Calculated properties

DFT (PBEsol) run on Y3ScP4 (space group Pm-3m, cubic) finished: ΔH_f = -1.6 eV per atom
PW91 run on ZrVN2 (space group P-6m2) (remark: doubtful: it includes the strain energy of another functional's geometry) finished: ΔH_f = -1.2 eV per atom
SevenNet-l3i5 (machine-learned potential) run on KTlCl2 (space group P-3m1, trigonal) finished: ΔH_f = -1.5 eV per atom
DFT (PBEsol) run on AgRu3Si2 (space group P6/mmm, hexagonal) finished: ΔH_f = 0.2 eV per atom
PBE+D3(BJ) run on ordered In0.5Ga0.5Se0.5Te0.5 (space group P-6m2, hexagonal) finished: ΔH_f = -0.4 eV per atom
r2SCAN+rVV10 run on PtPdNi2Si4 (space group Pm, monoclinic) (remark: doubtful: it includes the strain energy of another functional's geometry) finished: ΔH_f = -0.5 eV per atom
r2SCAN meta-GGA run on Hg2Zn4Se3Te3 (space group P3m1, trigonal) finished: ΔH_f = -0.5 eV per atom
DFT (PBEsol) run on Hf2GeO3 (space group P-6m2) finished: ΔH_f = -2.1 eV per atom
DFT-LDA run on PbSiCSn (space group R3m, rhombohedral) finished: ΔH_f = 0.5 eV per atom
DFT (PBEsol) run on NaVS3 (space group R3c, rhombohedral) finished: ΔH_f = -0.8 eV per atom
DFT-LDA run on Hf2ZrSiO8 (space group Cm, monoclinic) (remark: doubtful: it includes the strain energy of another functional's geometry) finished: ΔH_f = -3.5 eV per atom
SevenNet-0 (machine-learned potential) run on AuBi3 (space group Pm-3m, cubic) finished: ΔH_f = 0.1 eV per atom
DFT (PBE) run on Co2PtNiSi4 (space group Pm, monoclinic) finished: ΔH_f = -0.6 eV per atom
DFT (PBEsol) run on Ga3Al2P2Sb3 (space group Cm) finished: ΔH_f = -0.2 eV per atom
r2SCAN meta-GGA run on TaWSe4, atomically thin sheet (remark: doubtful: it includes the strain energy of another functional's geometry) finished: ΔH_f = -0.7 eV per atom
DFT (PBEsol) run on ordered Ba0.5Sr0.5TaO3 (space group P4/mmm, tetragonal) finished: ΔH_f = -3.0 eV per atom